DFT results

r2SCAN+rVV10 predicts that a surface Ir atom (bonded to H and 9 Ir; 0.1 Å above the adsorbate-free surface's top heavy atom) beside the adsorbed product of the step OH* → O* + H* (earlier: OH is adsorbed alone) on clean Ir(111) (coverage 0.98 × 10¹⁴ cm⁻²) (remark: the product may have lower forms) has an Ir–H bond length of 1.58 Å, a minimum Ir–Ir bond length of 2.68 Å and a d_max(Ir–Ir) of 2.77 Å.